## ferroelectric t-BaTiO3(001) (P4mm) between (001)-oriented platinum plates with no voltage across them, N = 17 cation planes, TiO2-terminated, fcc Pt with the film's in-plane lattice constant, sharp-interface single-domain model, Sn on all terminal cation sites of the top interface, upward polarization, plane numbering starting at the bottom interface
r2SCAN+rVV10 results
remark: not checked against measurements
layer-resolved density of states at E_F for cation layer 1: 0.11 per eV per cation
layer-resolved density of states at E_F for cation layer 2: 0.0076 per eV per cation
layer-resolved density of states at E_F for cation layer 3: 0.0047 per eV per cation
layer-resolved density of states at E_F for cation layer 4: 0.00013 per eV per cation
layer-resolved density of states at E_F for cation layer 5: 0.00013 per eV per cation
layer-resolved density of states at E_F for cation layer 6: 2.4e-06 per eV per cation

## parallel-plate capacitor of wurtzite-type Al0.67Sc0.33N(0001) with both Mo(110) plates grounded, 8 cation planes thick, ordered alloy with zigzag chains of the rarer cation, bcc Mo strained to fit the film, abrupt single-domain model, polarized from bottom to top, with one N vacancy in the layer of cation plane 7 from the bottom, one per 83 Å², neutral cell, planes counted from the interface that the polarization points away from
r2SCAN+rVV10 results
remark: not checked against measurements
layer-resolved density of states at E_F for cation layer 1: 0.042 per eV per cation
layer-resolved density of states at E_F for cation layer 2: 0.0051 per eV per cation
layer-resolved density of states at E_F for cation layer 3: 0.00069 per eV per cation
layer-resolved density of states at E_F for cation layer 4: 0.00014 per eV per cation
layer-resolved density of states at E_F for cation layer 5: 0.00033 per eV per cation
layer-resolved density of states at E_F for cation layer 6: 0.0017 per eV per cation

## shorted capacitor of tetragonal (P42/nmc) Hf0.5Zr0.5O2 (100) between RuAl(110) electrodes, 8 cation planes thick, ordered alloy, clamped to the polar phase's lattice, pseudocubic indices, fourfold axis in the plane along the polar phase's long axis, CsCl-type RuAl strained to fit the film, abrupt single-domain model, planes counted from an interface, mean of both sides
r2SCAN+rVV10 results
remark: not checked against measurements
layer-resolved density of states at E_F for cation layer 1: 0.0855 per eV per cation
layer-resolved density of states at E_F for cation layer 2: 0.00515 per eV per cation
layer-resolved density of states at E_F for cation layer 3: 0.000355 per eV per cation
layer-resolved density of states at E_F for cation layer 4: 3.5e-05 per eV per cation

## MFM capacitor at 0 V (ferroelectric: Pca21 Hf0.5Zr0.5O2 (111), both electrodes: Pt (111)), 6 cation planes thick, ordered alloy, fcc Pt strained to fit the film, abrupt single-domain model, polarization counted from cubic fluorite, with Si in place of all the outermost cations at its top interface, polarized toward the top interface, planes counted from the interface that the polarization points away from
r2SCAN+rVV10 results
remark: not checked against measurements; an electrode reconstructed
layer-resolved density of states at E_F for cation layer 1: 0.033 per eV per cation
layer-resolved density of states at E_F for cation layer 2: 0.0018 per eV per cation
layer-resolved density of states at E_F for cation layer 3: 0.00010 per eV per cation
layer-resolved density of states at E_F for cation layer 4: 6.9e-05 per eV per cation
layer-resolved density of states at E_F for cation layer 5: 0.0013 per eV per cation
layer-resolved density of states at E_F for cation layer 6: 0.011 per eV per cation

## short-circuited TiN(111)/Hf0.5Zr0.5O2(001)/TiN(111) capacitor with a polar Pca2_1 film and Ti-terminated electrodes, 8 cation planes thick, ordered alloy, rock-salt TiN strained to fit the film, abrupt single-domain model, polarization counted from cubic fluorite, polarized from bottom to top, with one added O atom between cation planes 2 and 3 from the bottom, one per 79 Å², neutral cell, planes counted from the interface that the polarization points away from
r2SCAN+rVV10 results
remark: not checked against measurements; the film became distorted at an interface
layer-resolved density of states at E_F for cation layer 1: 0.16 per eV per cation
layer-resolved density of states at E_F for cation layer 2: 0.0071 per eV per cation
layer-resolved density of states at E_F for cation layer 3: 0.00071 per eV per cation
layer-resolved density of states at E_F for cation layer 4: 8.4e-05 per eV per cation
layer-resolved density of states at E_F for cation layer 5: 0.00034 per eV per cation
layer-resolved density of states at E_F for cation layer 6: 0.0063 per eV per cation

## wurtzite-phase Al0.67Sc0.33N (0001) layer between two grounded Ti-terminated TiN (111) contacts, 8 cation planes thick, ordered alloy with zigzag chains of the rarer cation, rock-salt TiN strained to fit the film, abrupt single-domain model, polarized from bottom to top, with one added H atom in the layer of cation plane 2 from the bottom, one per 55 Å², neutral cell, planes counted from the interface that the polarization points away from
r2SCAN+rVV10 results
remark: not checked against measurements; the electrode is strained by up to 5.6%
layer-resolved density of states at E_F for cation layer 1: 0.051 per eV per cation
layer-resolved density of states at E_F for cation layer 2: 0.011 per eV per cation
layer-resolved density of states at E_F for cation layer 3: 0.00075 per eV per cation
layer-resolved density of states at E_F for cation layer 4: 0.00010 per eV per cation
layer-resolved density of states at E_F for cation layer 5: 0.00018 per eV per cation
layer-resolved density of states at E_F for cation layer 6: 0.00089 per eV per cation

## MFM capacitor at 0 V (ferroelectric: Pca21 Hf0.5Zr0.5O2 (111), both electrodes: Rh (111)), 6 cation planes thick, ordered alloy, fcc Rh strained to fit the film, abrupt single-domain model, polarization counted from cubic fluorite, polarized from bottom to top, with one O vacancy just above cation plane 1 from the bottom (by its place in the cubic fluorite), on a site that is threefold in the bulk, one per 45 Å², neutral cell, planes counted from the interface that the polarization points away from
r2SCAN+rVV10 results
remark: not checked against measurements; the vacancy moved to another sort of site, and these values are for that one
layer-resolved density of states at E_F for cation layer 1: 0.068 per eV per cation
layer-resolved density of states at E_F for cation layer 2: 0.0038 per eV per cation
layer-resolved density of states at E_F for cation layer 3: 0.00019 per eV per cation
layer-resolved density of states at E_F for cation layer 4: 0.00024 per eV per cation
layer-resolved density of states at E_F for cation layer 5: 0.0044 per eV per cation
layer-resolved density of states at E_F for cation layer 6: 0.080 per eV per cation

## a shorted capacitor of tetragonal (P42/nmc) Hf0.5Zr0.5O2 (100) between Ir(110) electrodes, 8 cation planes thick, ordered alloy, clamped to the polar phase's lattice, pseudocubic indices, fourfold axis in the plane along the polar phase's long axis, fcc Ir strained to fit the film, abrupt single-domain model, planes counted from an interface, mean of both sides
r2SCAN+rVV10 results
remark: not checked against measurements
layer-resolved density of states at E_F for cation layer 1: 0.0685 per eV per cation
layer-resolved density of states at E_F for cation layer 2: 0.0031 per eV per cation
layer-resolved density of states at E_F for cation layer 3: 0.00024 per eV per cation
layer-resolved density of states at E_F for cation layer 4: 1.95e-05 per eV per cation

## shorted capacitor with a tetragonal BaTiO3 (001) ferroelectric layer (P4mm) on SrRuO3(001) and under SrMoO3(001), each electrode SrO-terminated at the film, 17 cation planes thick, ending in TiO2, cubic perovskite SrRuO3 and cubic perovskite SrMoO3 strained to fit the film, abrupt single-domain model, polarized away from the top interface, reached by spontaneous reversal from the opposite polarity, planes counted from the interface that the polarization points away from
r2SCAN+rVV10 results
remark: not checked against measurements
layer-resolved density of states at E_F for cation layer 1: 0.076 per eV per cation
layer-resolved density of states at E_F for cation layer 2: 0.0011 per eV per cation
layer-resolved density of states at E_F for cation layer 3: 0.0040 per eV per cation
layer-resolved density of states at E_F for cation layer 4: 4.8e-05 per eV per cation
layer-resolved density of states at E_F for cation layer 5: 0.00025 per eV per cation
layer-resolved density of states at E_F for cation layer 6: 2.9e-06 per eV per cation

## a shorted capacitor of polar (Pca21) Hf0.5Zr0.5O2 (001) between W(110) electrodes, 8 cation planes thick, ordered alloy, bcc W strained to fit the film, abrupt single-domain model, polarization counted from cubic fluorite, with Zr in place of all the outermost cations at its top interface, polarized toward the top interface, planes counted from the interface that the polarization points away from
r2SCAN+rVV10 results
remark: not checked against measurements
layer-resolved density of states at E_F for cation layer 1: 0.097 per eV per cation
layer-resolved density of states at E_F for cation layer 2: 0.0052 per eV per cation
layer-resolved density of states at E_F for cation layer 3: 0.00026 per eV per cation
layer-resolved density of states at E_F for cation layer 4: 2.2e-05 per eV per cation
layer-resolved density of states at E_F for cation layer 5: 4.9e-05 per eV per cation
layer-resolved density of states at E_F for cation layer 6: 0.00055 per eV per cation

## a shorted capacitor of polar (Pca21) HfO2 (001) between Mo(110) electrodes, 8 cation planes thick, bcc Mo strained to fit the film, abrupt single-domain model, polarization counted from cubic fluorite, with 1/2 O added for each outermost cation at its top interface, polarized away from the top interface, planes counted from the interface that the polarization points away from
r2SCAN+rVV10 results
remark: not checked against measurements
layer-resolved density of states at E_F for cation layer 1: 0.056 per eV per cation
layer-resolved density of states at E_F for cation layer 2: 0.0034 per eV per cation
layer-resolved density of states at E_F for cation layer 3: 0.00020 per eV per cation
layer-resolved density of states at E_F for cation layer 4: 1.6e-05 per eV per cation
layer-resolved density of states at E_F for cation layer 5: 4.2e-05 per eV per cation
layer-resolved density of states at E_F for cation layer 6: 0.00060 per eV per cation

## short-circuited TiN(111)/ZrO2(001)/TiN(111) capacitor with a polar Pca2_1 film and Ti-terminated electrodes, 8 cation planes thick, rock-salt TiN strained to fit the film, abrupt single-domain model, polarization counted from cubic fluorite, polarized from bottom to top, with one O moved from the film's outermost layer into the electrode at the bottom interface, one per 80 Å², neutral cell, planes counted from the interface that the polarization points away from
r2SCAN+rVV10 results
remark: not checked against measurements; an electrode reconstructed; the defect may be spread over several sites
layer-resolved density of states at E_F for cation layer 1: 0.15 per eV per cation
layer-resolved density of states at E_F for cation layer 2: 0.026 per eV per cation
layer-resolved density of states at E_F for cation layer 3: 0.0037 per eV per cation
layer-resolved density of states at E_F for cation layer 4: 0.0010 per eV per cation
layer-resolved density of states at E_F for cation layer 5: 0.0035 per eV per cation
layer-resolved density of states at E_F for cation layer 6: 0.038 per eV per cation

## a shorted capacitor of wurtzite Ga0.67Sc0.33N (0001) between Ag(111) electrodes, 8 cation planes thick, ordered alloy with zigzag chains of the rarer cation, fcc Ag strained to fit the film, abrupt single-domain model, planes counted from the interface that the polarization points away from
r2SCAN+rVV10 results
remark: not checked against measurements
layer-resolved density of states at E_F for cation layer 1: 0.0090 per eV per cation
layer-resolved density of states at E_F for cation layer 2: 0.0022 per eV per cation
layer-resolved density of states at E_F for cation layer 3: 0.00030 per eV per cation
layer-resolved density of states at E_F for cation layer 4: 8.5e-05 per eV per cation
layer-resolved density of states at E_F for cation layer 5: 0.00019 per eV per cation
layer-resolved density of states at E_F for cation layer 6: 0.0013 per eV per cation

## parallel-plate capacitor of wurtzite-type AlN(0001) with both Al(111) plates grounded, 8 cation planes thick, fcc Al strained to fit the film, abrupt single-domain model, polarized from bottom to top, with one N vacancy in the layer of cation plane 6 from the bottom, one per 58 Å², neutral cell, planes counted from the interface that the polarization points away from
r2SCAN+rVV10 results
remark: not checked against measurements; an electrode reconstructed
layer-resolved density of states at E_F for cation layer 1: 0.0035 per eV per cation
layer-resolved density of states at E_F for cation layer 2: 0.00034 per eV per cation
layer-resolved density of states at E_F for cation layer 3: 3.6e-05 per eV per cation
layer-resolved density of states at E_F for cation layer 4: 2.1e-05 per eV per cation
layer-resolved density of states at E_F for cation layer 5: 0.00010 per eV per cation
layer-resolved density of states at E_F for cation layer 6: 0.00056 per eV per cation

## (111)-oriented polar orthorhombic Hf0.5Zr0.5O2 (space group Pca2_1) between short-circuited (0001)-oriented ruthenium electrodes, 6 cation planes thick, ordered alloy, hcp Ru strained to fit the film, abrupt single-domain model, polarization counted from cubic fluorite, with Nb in place of the metal of the electrode's first plane at its top interface, polarized away from the top interface, planes counted from the interface that the polarization points away from
r2SCAN+rVV10 results
remark: not checked against measurements
layer-resolved density of states at E_F for cation layer 1: 0.11 per eV per cation
layer-resolved density of states at E_F for cation layer 2: 0.0061 per eV per cation
layer-resolved density of states at E_F for cation layer 3: 0.00034 per eV per cation
layer-resolved density of states at E_F for cation layer 4: 0.00037 per eV per cation
layer-resolved density of states at E_F for cation layer 5: 0.0069 per eV per cation
layer-resolved density of states at E_F for cation layer 6: 0.14 per eV per cation

## wurtzite Al0.75Y0.25N(0001) sandwiched between short-circuited Co(0001) electrodes, 8 cation planes thick, ordered alloy with zigzag chains of the rarer cation, hcp Co strained to fit the film, abrupt single-domain model, planes counted from the interface that the polarization points away from
r2SCAN+rVV10 results
remark: not checked against measurements
layer-resolved density of states at E_F for cation layer 1: 0.021 per eV per cation
layer-resolved density of states at E_F for cation layer 2: 0.0034 per eV per cation
layer-resolved density of states at E_F for cation layer 3: 0.00033 per eV per cation
layer-resolved density of states at E_F for cation layer 4: 9.2e-05 per eV per cation
layer-resolved density of states at E_F for cation layer 5: 0.00022 per eV per cation
layer-resolved density of states at E_F for cation layer 6: 0.0011 per eV per cation